## monoclinic NaB2F7 [C2/c]
r2SCAN+rVV10 results
formation energy per atom: -3.12 eV/atom

## trigonal Be4CuV [P-3m1]
LDA results
mean atomic volume: 8.8 Å³ per atom